First-principles data

HSE06 hybrid DFT run on Cu5 Pt2 Rh1 (I4/mmm, No. 139), neutral antisite Cu on the Pt sublattice (Cu_{Pt}), 32-atom simulation cell finished: density of states N(E) averaged over approximately E_F ± 0.4 eV = 0.527 states/eV per atom
r2SCAN+SOC run on Ga2 La3 Ni4 (C2/m, No. 12), substitutional Al on the Ga site (Al_{Ga}), 1 of 6 replaced finished: density of states N(E) averaged over approximately E_F ± 0.4 eV = 0.751 states/eV per atom
r2SCAN+D3(BJ) run on Ba1 P4 Pd2 (I4/mmm, No. 139) finished: density of states N(E) averaged over approximately E_F ± 0.4 eV = 0.257 states/eV per atom
HSE06 hybrid DFT run on Co3 Fe1 Si4 (R3, No. 146) finished: density of states N(E) averaged over approximately E_F ± 0.4 eV = 0.121 states/eV per atom, spin polarization near the Fermi level = 97.62 %, largest local magnetic moment (spin contribution) = 1.097 μB
MS-PBEl run on As1 Hf1 Mg1 (Fmmm, No. 69) finished: density of states N(E) averaged over approximately E_F ± 0.4 eV = 0.387 states/eV per atom
SOGGA run on Se1 Te7 V3 W1 (R3m, No. 160), neutral antisite W on the Te sublattice (W_{Te}) (site 6 of 7), 36-atom simulation cell finished: density of states N(E) averaged over approximately E_F ± 0.4 eV = 0.511 states/eV per atom, spin polarization near the Fermi level = -8.08 %, total magnetization of the cell = 4.947 μB, largest local magnetic moment (spin contribution) = 0.903 μB
HISS run on As5 Sc6 Te1 (C2/m, No. 12) finished: density of states N(E) averaged over approximately E_F ± 0.4 eV = 0.163 states/eV per atom
r2SCAN meta-GGA run on Ca2PtGe3 (P6/mmm), La substituting for Ca (next to 8 Ge and 4 Pt), 1 in 8 finished: density of states N(E) averaged over approximately E_F ± 0.4 eV = 0.270 states/eV per atom